Computed values

Formula & System & Functional & Remark & Result \\
\hline
pristine Ir(111) & reaction BuSH → SBu* + H* (by S-H scission; BuSH = butanethiol), in-plane cell area 1.02 nm² & optB88-vdW//r2SCAN+rVV10 & not checked against measurements & reaction energy from the separated reactants to the adsorbed products -2.36 eV \\
reaction iPr-dad* → 2 CH3CH(CH3)NCH* on Al/Co-terminated CoAl(110) & iPr-dad: 1,4-diisopropyl-1,4-diazabutadiene & rev-vdW-DF2 & not checked against measurements & surface reaction energy ΔE, each adsorbate in its own cell -0.56 eV \\
CH₂C(CH)CH₂* → CH₂C(C)CH₂* + H* on Ru(10-11) & - & RPBE//rev-vdW-DF2 & not checked against measurements & surface reaction energy ΔE, each adsorbate in its own cell -0.59 eV \\
methylated amorphous SiO2 (a model of SiOCH), with 2.8 Si-CH3 and 1.4 OH per nm² & reaction [C2H3O2]* + Ru(acac)3 → acac* + [C2H3O2]Ru(acac)2 (Ru(acac)3 = tris(acetylacetonato)ruthenium) at a full inhibitor layer of acetic acid (bound by AcOH + OH* → C2H3O2* + H2O; 0.7 per nm²), 1.45 nm² cell & r2SCAN+rVV10 & not checked against measurements; one patch of a glass that a learned potential made; the by-product is still bonded; the slab may have a lower form & energy of reaction for forming the intermediate from isolated reactants (by-product not yet released) 0.44 eV \\
amorphous Al2O3 with 7.2 OH per nm² & reaction [CHO2]* + Mo(CO)6 → [CHO2]Mo(CO)5* + CO at a full inhibitor layer of HCOOH (bound by HCOOH + OH* → CHO2* + H2O; 4.5 per nm²), less one molecule per cell,, 1.11 nm² cell & HSE06-D3(BJ)//r2SCAN+rVV10 & not checked against measurements; one patch of a glass that a learned potential made; the slab has a lower form & reaction energy from the separated reactants to the adsorbed products 0.09 eV; reaction energy to the fully separated products, referenced to the separated reactants 0.11 eV \\
reaction MoO2(acac)* → MoO(acac)* + O* on Mo(321) & acac: acetylacetonate & optB88-vdW//rev-vdW-DF2 & this method puts whole depositions too far uphill & surface reaction energy ΔE, each adsorbate in its own cell -0.94 eV \\
amorphous Si₃N₄ with 4.3×10¹⁴ cm⁻² NH₂ and 4.3×10¹⁴ cm⁻² NH & reaction NH2* + EtOH → OEt* + NH3 (EtOH = ethanol), in-plane cell area 1.16 nm² & r2SCAN+rVV10 & not checked against measurements; its edge-sharing tetrahedra may be unusually reactive; one patch of a glass that a learned potential made; the slab has a lower form & reaction energy from the separated reactants to the adsorbed products -1.24 eV; reaction energy to the fully separated products, referenced to the separated reactants -0.73 eV; ΔE_des (gaseous product) 0.51 eV \\
conversion of adsorbed CH₃C(CH₂)N and adsorbed oxygen into adsorbed CH₃C(CH)N and adsorbed OH on Ni(111) & - & optB88-vdW//rev-vdW-DF2 & not checked against measurements & surface reaction energy ΔE, each adsorbate in its own cell 0.26 eV \\
the reaction AlH2(N(CH3)2)* → AlH(N(CH3)2)* + H* on Al/Sc-terminated Al3Sc(111) & - & optB88-vdW//rev-vdW-DF2 & this method puts whole depositions too far uphill & surface reaction energy ΔE, each adsorbate in its own cell -0.11 eV \\
the reaction TiI* + H* → Ti* + HI* on N/Ti-terminated TiN(100) & - & optB88-vdW//rev-vdW-DF2 & this method puts whole depositions too far uphill & surface reaction energy ΔE, each adsorbate in its own cell 2.25 eV \\
Re(0001) bearing 8.6 terrace F per nm² & etch step *ReO3 + *F → ReO3F(g) (the Re is an adatom, and takes F from the terrace), 1.05 nm² slab cell & RPBE//r2SCAN+rVV10 & not checked against measurements; other bonds change too & reaction energy to the separated products 0.78 eV; ΔE_rxn before desorption of the products -0.37 eV; energy to desorb the gaseous product 1.15 eV; ΔE_des of the volatile product from its most stable adsorbed configuration located 0.93 eV \\
surface reaction SiH₃SiH₂SiH₂_ads → SiH₃SiH₂_ads + SiH₂_ads on TaSi₂(10-12), Si termination & - & r2SCAN+rVV10//rev-vdW-DF2 & not checked against measurements & surface reaction energy ΔE, each adsorbate in its own cell -0.72 eV \\
amorphous InGaZnO₄ with 6.9 OH per 100 Å² of surface & reaction HfCl4 → HfCl3* + Cl* at a full inhibitor layer of butanethiol (bound by BuSH + OH* → C4H9S* + H2O; 5.2 per nm²), less one molecule per cell,, in-plane cell area 1.16 nm² & HSE06-D3(BJ)//r2SCAN+rVV10 & not checked against measurements; one patch of a glass that a learned potential made; the slab has a lower form & reaction energy from the separated reactants to the adsorbed products -2.13 eV \\
the reaction SiH2Cl2* → SiHCl2* + H* on Si-terminated C54-TiSi2(111) precovered with 8.8 Br per nm² & 1.36 nm² cell & rev-vdW-DF2 & not checked against measurements; the surface itself rearranges; the layer rearranges into a lower form than its reference; the layer rearranges into a higher form than its reference, and a lower one may exist; an adsorbed state may be short-lived; the layer has a lower arrangement that the search missed; the search may have missed a lower arrangement of the layer; may include a further rebuilding of the surface; the layer is metastable & surface reaction energy ΔE, each adsorbate in its own cell 0.34 eV \\
amorphous Si₂N₂O (1.7 NH₂/nm², 3.4 OH/nm², 3.4 NH/nm²) & reaction N-H* + Ge2H6 → N-GeH2(GeH3)* + H2, in-plane cell area 1.18 nm² & optB88-vdW//r2SCAN+rVV10 & not checked against measurements; its edge-sharing tetrahedra may be unusually reactive; one patch of a glass that a learned potential made; the slab has a lower form & reaction energy from the separated reactants to the adsorbed products -0.14 eV; reaction energy to the fully separated products, referenced to the separated reactants -0.16 eV \\
clean Ge(001)-2x1 & reaction GeH2(g) → GeH2* (addition to dangling bonds; the Ge atom bridges the two sites) at the two atoms of one dimer (bare Ge and bare Ge), in-plane supercell area 2.56 nm² & r2SCAN+rVV10 & not checked against measurements & reaction energy from separated reactants to product -2.58 eV \\
amorphous-phase La₂Si₂O₇ & reaction Si-O + H2O → Si-OH + H-O of one molecule with one Si-O bond, attack at Si with 4 O nearest neighbors, breaking a typical 1.64 Å bond to O, which has 1 Si and 2 La neighbors and bond angles of 95° and 118° with that bond & PBE0-D3(BJ) on r2SCAN+rVV10 geometries & the same calculation in r2SCAN+rVV10 missed its lab check on reaction energies; a learned potential made the glass; other bonds change too; the search is unsure in glasses with a metal & ΔE_rxn (vs. free molecule + empty glass, negative = favourable) 0.25 eV \\
Al–Cl scission in adsorbed Al(CH₃CH(CH₂)CH₃)2Cl yielding surface-bound Al(CH₃CH(CH₂)CH₃)2 and Cl fragments on Al-terminated γ-TiAl(110) & - & r2SCAN+rVV10//rev-vdW-DF2 & this method puts whole depositions too far uphill; the slab's lower magnetic state isn't used & surface reaction energy ΔE, each adsorbate in its own cell 0.20 eV \\
reaction Cu(hfac)* + H* → Cu* + Hhfac* on Al-terminated θ-CuAl2(001) & Hhfac: hexafluoroacetylacetone (enol), hfac: hexafluoroacetylacetonate & r2SCAN+rVV10//rev-vdW-DF2 & this method puts whole depositions too far uphill; the surface itself rearranges & surface reaction energy ΔE, each adsorbate in its own cell 0.27 eV \\
amorphous HfO₂ with 6.7 OH per 100 Å² of surface & reaction HfCl4 → HfCl3* + Cl* at a full inhibitor layer of benzenethiol (bound by PhSH + OH* → C6H5S* + H2O; 4.2 per nm²), less one molecule per cell,, in-plane cell area 1.19 nm² & ωB97M-V//r2SCAN+rVV10 & not checked against measurements; one patch of a glass that a learned potential made & reaction energy from the separated reactants to the adsorbed products -0.84 eV \\
bare Rh(111) & reaction SiH3(NiPr2) → SiH3* + NiPr2* (dissociative adsorption), 0.99 nm² cell & RPBE//r2SCAN+rVV10 & not checked against measurements; crowded by its periodic images; its electronic state is in doubt; other bonds change too; r2SCAN+rVV10's magnetism here may be an artefact & reaction energy from separated reactants to product -0.89 eV \\
SiCl₂I₂* → SiClI₂* + Cl* on Si-terminated TiSi(210) (b < c < a) & - & rev-vdW-DF2 & not checked against measurements; an adsorbate has partly split & surface reaction energy ΔE, each adsorbate in its own cell -0.83 eV \\
Cu native-oxide surrogate, Cu₂O(100) with 5.6 bridging OH per square nanometer & reaction HfCpCl3 → Hf(C5H5)Cl2* + Cl* (with one of the surface's OH pulled off it and onto the Hf, so that the unit has no bond to the surface; HfCpCl3 = trichloro(cyclopentadienyl)hafnium), in-plane cell area 1.43 nm² & r2SCAN+rVV10 & not checked against measurements; a product has no bond to the surface, and might desorb & reaction energy from the separated reactants to the adsorbed products -1.41 eV \\
C–H activation step C5H6(a) → C5H5(a) + H(a) on the Si-terminated (111) facet of CoSi₂ & - & RPBE//rev-vdW-DF2 & not checked against measurements & surface reaction energy ΔE, each adsorbate in its own cell 0.04 eV \\
Si(100)-2×1:H, with a single H on every dimer atom & reaction Si-H* + SiMe3(NMe2) → Si-NMe2* + SiHMe3 (SiMe3(NMe2) = (dimethylamino)trimethylsilane), in-plane cell area 1.18 nm² & HSE06-D3(BJ)//r2SCAN+rVV10 & not checked against measurements & reaction energy from the separated reactants to the adsorbed products -0.43 eV; reaction energy to the fully separated products, referenced to the separated reactants -0.10 eV; ΔE_des (gaseous product) 0.34 eV \\
reaction CH3O* + NH3* → CH3OH* + NH2* on N-terminated ε-TaN(10-11) & - & optB88-vdW//rev-vdW-DF2 & not checked against measurements & surface reaction energy ΔE, each adsorbate in its own cell 0.58 eV \\
reaction Mo(N(CH3)2)2(NH3)* → Mo(N(CH3)2)2* + NH3* on Mo/N-terminated β-Mo2N(001) & - & rev-vdW-DF2 & this method puts whole depositions too far uphill; the program warned about an electronic state & surface reaction energy ΔE, each adsorbate in its own cell -0.11 eV \\
*Mo(CO)₆ → *Mo(CO)₅ + *CO on the Si-terminated (112) facet of tetragonal-phase MoSi₂ & - & optB88-vdW//rev-vdW-DF2 & this method puts whole depositions too far uphill & surface reaction energy ΔE, each adsorbate in its own cell -0.44 eV \\
the reaction Ir(CH2CHCH)(CO)3* → Ir(CO)3* + CH2CHCH* on Al/Ir-terminated IrAl(110) & - & optB88-vdW//rev-vdW-DF2 & this method puts whole depositions too far uphill & surface reaction energy ΔE, each adsorbate in its own cell -0.34 eV \\
fluorine-doped silicate glass (SiOF) with 7 at% F (Si₃₆F₈O₆₈ supercell) & reaction Si-O + NH3 → Si-NH2 + H-O of one molecule with one Si-O bond, search over bonds of this kind, lowest result & r2SCAN+rVV10 & this method missed its lab check on reaction energies; the glass is a bond-switching model & ΔE_rxn (vs. free molecule + empty glass, negative = favourable) -0.07 eV \\
SiI₂CH₂CHCH₂(ads) → CH₂CHCH₂(ads) + SiI₂(ads) on IrSi(011) with Si termination, axes b < a < c & - & optB88-vdW//rev-vdW-DF2 & not checked against measurements & surface reaction energy ΔE, each adsorbate in its own cell -0.28 eV \\
pristine W(110) & reaction BuCCH → C6H9* + H* (by C-H scission; BuCCH = 1-hexyne), in-plane cell area 1.13 nm² & RPBE//r2SCAN+rVV10 & not checked against measurements & reaction energy from the separated reactants to the adsorbed products -3.21 eV \\